DFT results

formula; space group; system; method; remark; trap level Et − Ev (-2/-3) [eV]; trap depth Ec − Et (-2/-3) [eV]
alpha-quartz silica; P3_221; nearest-neighbor C_Si–V_O pair, net spin 0 μB at charge -2 and 1 μB at charge -3, in a metastable form at charge -2; DD-r²SCAN; "it has rearranged away from the named sites; an unsure charge correction"; 9.22; 1.36